Calculated properties

tetragonal TaMn2In in P4/mmm, no spin by WC -> electronic density of states near the Fermi level (within about 0.4 eV) 1.547 states/eV per atom
orthorhombic Cr2Te2BrI in Pmm2, spins ferromagnetic by MS0 -> electronic density of states near the Fermi level (within about 0.4 eV) 0.114 states/eV per atom, spin polarisation near the Fermi level 76.29 %, largest local spin magnetic moment μ_spin 3.078 μ_B
monoclinic TiNbPt10 in C2/m by GGA-PBEsol -> electronic density of states near the Fermi level (within about 0.4 eV) 0.798 states/eV per atom
rhombohedral CaY3Al8 in R3m, -3% biaxial strain in the (0001) plane by rVV10 -> electronic density of states near the Fermi level (within about 0.4 eV) 0.535 states/eV per atom